When the removal of one surface atom as HfCl4(g) on surface obtained by adsorbing 10.0 HCl per nm² on bare a-HfO2 (1.20 nm² slab cell) is calculated with r2SCAN+rVV10 (remark: not checked against measurements; a rebuilt layer, which a real surface needn't reach; an upper bound; one patch of a glass that a learned potential made), the energy required for removal at the least strongly held site found, any ligands being taken from the surface is 1.56 eV.

We ran HSE06-D3(BJ)//r2SCAN+rVV10 on the reaction O-[C3H9Si]* + Ir(acac)3 → O-Ir(acac)2* + [C3H9Si]acac (Ir(acac)3 = tris(acetylacetonato)iridium) at a full inhibitor layer of (dimethylamino)trimethylsilane (bound by SiMe3(NMe2) + H* → SiC3H9* + C2H7N; 2.8 per nm²) on OH-terminated amorphous SiO2 (4.1 OH nm⁻²) (in-plane cell area 1.45 nm²) (remark: not checked against measurements; from a constrained structure, not a true saddle; one patch of a glass that a learned potential made; the slab has a lower form) and found that its TS energy relative to separated reactants is 4.42 eV.

We ran r2SCAN-D4//ωB97X-D3(BJ) on the gas-phase dissociative ionization e⁻ + S3 → S2 + S⁺ + 2 e⁻ (parent molecule: trisulfur) (remark: not checked against measurements) and found that its minimum energy thermochemically required for the reaction at 0 K is 13.04 eV.

When an ordered monolayer of the carboxylic acid C13H26O2 (R-COOH → RCOO* + ½ H2, R = dodecyl) on clean Ta(110) (molecules packed at 5.21 per nm², 2 to a cell) is calculated with rev-vdW-DF2 (remark: this kind of calculation missed its lab check; such tilts were far too large; a carboxylate has bent over, and binds through its carbon too), the average tilt of the tails away from the perpendicular to the surface is 27 degrees.

When HfOsSi (Ima2, #46) (r2SCAN cell and atomic positions, with b > a > c) is calculated with LAK + Boltzmann transport with a constant relaxation time (remark: the same calculation in r2SCAN missed its lab check on Hall coefficients for a constant mean free path; so anisotropic that a polycrystal's value can lie far from the mean), the weak-field ordinary Hall coefficient at 295 K with the magnetic field along the a axis is 5.32 ×10⁻¹⁰ m³/C, the ordinary Hall coefficient R0 at 295 K in a weak field parallel to b (negative for electron-like carriers) is 7.03 ×10⁻¹⁰ m³/C, the RH (ordinary, B → 0, B ∥ c, T = 295 K, negative if electron-like) is -1.22 ×10⁻¹⁰ m³/C and the ordinary RH at 295 K (low-field limit, directional average, negative if electron-like) is 3.71 ×10⁻¹⁰ m³/C.

We ran PBEsol Born charges on the cell's unreacted Si-H bonds (14, held in place) around the step H* + H* → H2(g) (with both atoms from the first of two neighbouring top atoms that aren't dimerised (SiH-H and SiH-H); each site atom also has an outer H) on H-covered Ge(001)-2×1, with its top layer of Si (2.6 nm² per periodic cell) (remark: not checked against measurements; the product may have lower forms; rough, from few k-points) and found that its total integrated IR intensity of their stretching bands after the step (out-of-plane polarization) is 210 km/mol.

When the ligand transfer F* + Al(CH3)3 → CH3* + AlF(CH3)2, which hands CH3 to a top Al atom (originally bonded to 5 F) on α-AlF3(01-12) at its fivefold site (1.92 nm² cell) is calculated with rev-vdW-DF2//r2SCAN+rVV10 (remark: r2SCAN+rVV10 missed its lab check on barriers; a lower path may exist; no saddle was found), the ΔE‡ relative to the adsorbed state is 2.26 eV.

When COH adsorbed on the Co/Si termination of CoSi2(110) is calculated with rev-vdW-DF2 (remark: this method missed its lab check), the formation energy (gas-phase references: CH4, H2O, H2) is 2.05 eV.

We ran r2SCAN+rVV10 on a 5-layer WSe2 slab with the stacking sequence AbA-CaC-AbA-CaC-AbA (registry given bottom first, anions in caps) and found that its lattice const. (fixed to the 1L value) is 3.303 angstrom, its potential step ΔV (upper minus lower vacuum) is 0.0 mV and its 2D sheet polarization normal to the plane (positive toward the top) is 0.000 pC/m.

When an O atom (bonded to 2 Ga and 1 Zn; 3.05 Å from the defect) at an O vacancy (charge 0; the missing O was bonded to 2 Ga and 3 Zn; nearest metals Zn at 1.7 Å, Ga at 1.7 Å, Ga at 2.3 Å, Zn at 2.4 Å and Zn at 2.5 Å) in amorphous InGaZnO4 of low density (5.53 g/cm³) is calculated with r²SCAN (remark: not checked against measurements; a learned potential made the glass; with the core hole its sign may differ), the initial-state chemical shift of the O 1s binding energy from its mean in the defect-free film is 0.03 eV and the O 1s binding energy shift in the initial-state approximation, relative to the same atom without the defect is 0.24 eV.

We ran r²SCAN on an O vacancy in wurtzite BeO (q = +2) and found that its Be Bader charge (mean of 3 atoms, 2.1 Å from defect centre) is 1.70 e, its Bader charge of one Be atom 2.3 Å from the defect center is 1.71 e and its O Bader charge (mean of 12 atoms, 2.7 Å from defect centre) is -1.72 e.

We ran RPBE on diffusion of the interstitial C along the (112)[1-10] symmetric tilt grain boundary in C11b WSi2 (remark: not checked against measurements) and found that its migration activation energy Ea,m parallel to [1-10] is 1.46 eV, its migration activation energy Ea,m parallel to [11-1] is 1.42 eV, its migration barrier along the easiest direction, referenced to bulk is 0.63 eV and its migration barrier in the easiest direction minus the bulk's, plus the segregation energy is -1.46 eV.

When an O atom (bonded to 3 In and 1 Ga at 1.94 to 2.30 Å) in amorphous In-Ga-Zn oxide (In:Ga:Zn = 3:1:1) (defect-free, quenched sample 2) is calculated with r²SCAN (remark: such values missed their lab check; a learned potential made the glass), the C_Q (e²qQ/h) of ¹⁷O is 2.14 MHz and the ηQ is 0.81.

We ran ωB97M-V//ωB97X-D3(BJ) on gaseous MoH(CO)2 (name: dicarbonylhydridomolybdenum) and found that its multiplicity of the most stable spin state is 2.

When a vacuum-separated Hf0.5Zr0.5O2 (011) slab containing 7 cation planes and constructed from the non-centrosymmetric orthorhombic structure (space group Pca2_1) (clean slab, c as the polar axis, Hf layers alternating with Zr layers) is calculated with r2SCAN+rVV10 (remark: not checked against measurements; it may have no barrier to the lower form; only metastable), the fraction of the bulk polar displacement present at the slab centre, along the bulk polar direction is 67 %, the absolute in-plane polar displacement of the cations with respect to the anions at mid-film is 0.209 angstrom and the polar displacement of cations relative to anions at the film center, toward the positive surface is 0.070 angstrom.

When Br⁻ formation from gaseous IrOBr3 by electron-induced ion-pair dissociation, leaving IrOBr2⁺ is calculated with B2GP-PLYP-D3(BJ)//ωB97X-D3(BJ) (remark: not checked against measurements), the minimum energy thermochemically required for the reaction at 0 K is 7.74 eV.

When InMo6Se8 Chevrel phase (DFT-r2SCAN optimised crystal structure) is calculated with PBEsol + Boltzmann transport with a constant mean free path (remark: the same calculation in r2SCAN missed its lab check), the apparent carrier conc. n_Hall at 295 K (from magnitude of avg. RH) is 1.96 ×10²² cm⁻³ and the μH(295 K) per nm of mean free path is 0.750 cm²/Vs.

When the reaction P-O + H2 → P-H + H-O of one molecule with one P-O bond in phosphosilicate glass (PSG) with P:Si = 1:8 (Si32P4O74 model) (at one P–O–Si linkage of 147° chosen for a low-energy product, scissile bond 1.58 Å, 4 O around the attacked P, 1 P and 1 Si around the leaving O) is calculated with rev-vdW-DF2 on r2SCAN+rVV10 geometries (remark: not checked against measurements; the glass is a bond-switching model), the encounter complex energy relative to the infinitely separated molecule and glass is 0.01 eV.

When Zr5Ge3 (P63/mcm, #193) (DFT-r2SCAN optimised crystal structure) is calculated with r2SCAN + Boltzmann transport with a constant mean free path (remark: this method missed its lab check), the apparent carrier conc. n_Hall at 295 K (from magnitude of avg. RH) is 3.17 ×10²² cm⁻³ and the μH(295 K) per nm of mean free path is 0.775 cm²/Vs.

We ran r2SCAN+rVV10 on one Ne atom in a-SiCN:H with 21 at.% H (modeled as Si46N32C26H28) (one cell's bottleneck, 6 Si/3 C/3 N ring, center 1.47 Å from nearest pristine-glass atom, min. contact 1.87 Å (Ne–H)) (remark: the glass is a bond-switching model) and found that its site-to-site jump distance across the barrier is 2.8 angstrom, its greatest start-to-end displacement of an atom of the glass matrix in the activated hop is 0.6 angstrom, its ΔE‡ for that one hop from the shallower to the deeper site (coarser settings) is 0.67 eV and its single-hop migration barrier from the deeper site (coarser settings) is 0.81 eV.

We ran PBE0-D3(BJ)//ωB97X-D3(BJ) on the gas-phase dissociative electron attachment e⁻ + Mo(EtCp)(CO)2(NO) → Mo(CO)2(NO)⁻ + EtCp (remark: not checked against measurements) and found that its minimum energy thermochemically required for the reaction at 0 K is 3.28 eV.

When the BH⁻ + Br dissociation channel of electron attachment to an isolated BHBr molecule is calculated with B2GP-PLYP-D3(BJ)//ωB97X-D3(BJ) (remark: not checked against measurements), the minimum energy thermochemically required for the reaction at 0 K is 3.56 eV.

When a 4-atom Sb cluster on bare TiN(100) (lowest form found, unreacted with the surface) is calculated with r2SCAN+rVV10 (remark: this method missed its lab check), the energy released per atom when isolated adatoms aggregate into the cluster (positive if exothermic) is 0.25 eV, the detachment energy of one atom to an isolated adatom is 0.58 eV, the Eb = (E_slab + n E_atom − E_cluster/slab)/n is 2.93 eV and the binding energy relative to separate adsorbed clusters of 2 and 2 atoms (positive if bound) is 1.57 eV.

When niobium–silicon divacancy in NbSi2 (P6222, #180) is calculated with GGA-PBEsol (remark: the same calculation in r2SCAN missed its lab check on diffusion in compounds; a lower path may exist), the basal-plane migration energy is 2.36 eV, the activation enthalpy of diffusion perpendicular to c, ΔHf + ΔHm, at stoichiometry and 300 °C is 7.17 eV, the migration barrier along c is 2.36 eV and the activation energy for diffusion along c (formation + migration), stoichiometric crystal at 300 °C is 7.17 eV.